chalcopyrite-type ZGP | PBEsol+D3(BJ) (remark: doubtful) | CBM effective mass 0.21 mₑ